Computed values

crystal, space group, system, functional, remark, result
Sb2S2Te, "R3m, no. 160", "germanium substitutional on antimony (next to 3 S and 3 Te), 1 in 14", LAK, doubtful: it includes the strain energy of another functional's geometry, substitution energy E_sub -1.04 eV
MgAgCl3, P21/m, -, HISS, -, calculated smallest direct gap 5.049 eV; hole effective mass (harmonic mean over directions) 1.800 m_0
AlMn3Sc2, "R-3m, no. 166", "magnesium substitutional on scandium, 1 in 8", DFT (PBEsol), -, substitution energy E_sub 0.99 eV
GaInTi2, "P4/mmm, no. 123", "hafnium substitutional on titanium, 1 in 16", DFT (PBEsol), -, substitution energy E_sub 0.13 eV
K3GeSe3, C2/m, -, r2SCAN50, -, calculated widest band gap in the vicinity of the Fermi level 5.164 eV; calculated gap between the highest occupied and lowest unoccupied levels 5.164 eV
BeCsCl3, "C2/m, no. 12", -, DFT (PBEsol), -, isotropic aggregate VS 1.371 km/s; θD^el 150.8 K
AgInGa2, P4/mmm, "Au substituting for Ag, 1 in 8", DFT (r2SCAN), -, electronic density of states near the Fermi level (within about 0.4 eV) 0.344 states/eV per atom
Zn2Be2TeS3, "Cm, no. 8", -, DFT (LDA), doubtful, effective mass of electrons 0.40 m_0
Sn2Ge6Se3STe4, "Pm, no. 6", -, PET-OMat-S (machine-learned potential), -, B0 30 GPa
BaSbAs, "P3m1, no. 156", "(11-20) face, 12.0 Å film", rev-vdW-DF2, doubtful: it includes the strain energy of another functional's geometry, surface energy γ 0.41 J m⁻²
CdPb2Se2Te, "P-3m1, no. 164", -, DFT (PBEsol), doubtful, εs 94.1
Sc3TiN4, Cmmm, "neutral N interstitial, 32-atom cell", DFT (PBEsol), -, electronic density of states near the Fermi level (within about 0.4 eV) 0.185 states/eV per atom